Calculated properties

Crystal & System & Method & Remark & Excess stress per surface in the direction of the 5.27 Å cell edge (positive values tensile) [N/m] & Half the slab's total excess 2D stress perpendicular to the 5.27 Å lattice vector (tensile positive) [N/m] & Absolute excess shear stress per surface along the 5.27 Å lattice vector [N/m] \\
\hline
a free-standing (011) film of 8 cation layers cut from polar orthorhombic (Pca21) ZrO2 & polar axis c, with 1 × (O replaced by NH) on each face per 38 Å² cell, faces named by its polarization as cut & r2SCAN+rVV10 & not checked against measurements; the film left that phase as it relaxed, and what it became depends on the search & -4.34 & 8.69 & 0.02 \\